Within PBEsol + harmonic transition-state theory on rescaled r2SCAN geometries and vibrations, migration of the H interstitial in hexagonal TaB₂ (P6/mmm) (∥ [001], direction of lowest diffusivity, no quantum tunneling) (remark: not checked against measurements; the real crystal is probably full of vacancies, unlike this ideal one; most of the impurity would be trapped at vacancies, so a measured diffusivity would be lower) is found to have a log₁₀ D (D in m²/s) at 100 °C of -22.9, a log₁₀ D (D in m²/s) at 400 °C of -15.2, a log₁₀ D (D in m²/s) at 800 °C of -11.7, a diffusion activation energy Q (from the slope of the Arrhenius plot at 400 °C) of 1.27 eV and a log10 D_0 (D_0 in m²/s, T = 400 °C) of -5.7.